* W₂SnO₈ [P3̄m1]: rev-vdW-DF2 volume 16.0 A^3/atom
* MgPo (magnesium polonide) [F4̄3m]: GGA-PBEsol volume 36.5 A^3/atom